Computed values

Q: What does HSE06 give for HfNbSn in I4/mmm?
A: The density of states within about 0.2 eV of the Fermi level is 0.391 states/eV per atom.

Task: estimate the LDA result for TaPd2 in Cmcm (+1.6% equibiaxial strain in (001)).
Answer: density of states within about 0.2 eV of the Fermi level 0.875 states/eV per atom, energy relative to the unstrained cell 8.779 meV/atom and mean in-plane stress, positive in tension 4.492 GPa

Task: estimate the WC result for PtZn2Ga in P4/mmm.
Answer: density of states within about 0.2 eV of the Fermi level 0.236 states/eV per atom

Q: What does r²SCAN give for Au3InSb2 in I4/mmm (applied [100]–[001] shear of +1.8%)?
A: The density of states within about 0.2 eV of the Fermi level is 0.389 states/eV per atom, the energy relative to the unstrained cell is 0.184 meV/atom and the shear stress is 0.141 GPa.

Task: estimate the optB86b-vdW result for Cd4SnTe5 in I4/mmm (on the lattice of Ca4SnTe5).
Answer: density of states within about 0.2 eV of the Fermi level 0.400 states/eV per atom

Task: estimate the LDA result for HfZr2Cu in P4/mmm (+0.8% equibiaxial strain in (001)).
Answer: density of states within about 0.2 eV of the Fermi level 0.818 states/eV per atom, mean Fermi velocity 3.056 10⁵ m/s, energy relative to the unstrained cell 1.009 meV/atom and mean in-plane stress, positive in tension 1.029 GPa

Q: What does WC give for ScTi2Al4 in I4/mmm?
A: The density of states within about 0.2 eV of the Fermi level is 0.955 states/eV per atom.

Task: estimate the PBEsol result for HfZrCTe in P6_3mc.
Answer: density of states within about 0.2 eV of the Fermi level 0.233 states/eV per atom, shear modulus (Hill average) 103.8 GPa, Young's modulus (Hill average) 253.8 GPa, elastic constant C11 268.0 GPa, elastic constant C12 79.71 GPa and elastic constant C13 97.34 GPa

Q: What does r²SCAN give for GaSiSb in P-3m1 (on the lattice of GaGeSb)?
A: The density of states within about 0.2 eV of the Fermi level is 0.037 states/eV per atom.

Task: estimate the PBEsol result for Mn2Fe2Ni in I4mm (+0.5% axial strain in the [001] direction) (remark: doubtful).
Answer: density of states within about 0.2 eV of the Fermi level 1.046 states/eV per atom, spin polarisation near the Fermi level 25.43 %, largest spin moment on one atom 2.308 μB, energy relative to the unstrained cell 0.199 meV/atom and uniaxial stress, positive in tension 1.213 GPa

Task: estimate the LDA result for WMo2Al in P4_2/mmc.
Answer: density of states within about 0.2 eV of the Fermi level 0.448 states/eV per atom

Q: What does r2SCAN+D3(BJ) give for beta-titanium tribromide in P6_3/mcm (pressure: 1 GPa) (remark: doubtful: the k-mesh, or the interpolation on it, may be too coarse)?
A: The density of states within about 0.2 eV of the Fermi level is 0.737 states/eV per atom, the spin polarisation near the Fermi level is 59.44 % and the largest spin moment on one atom is 0.145 μB.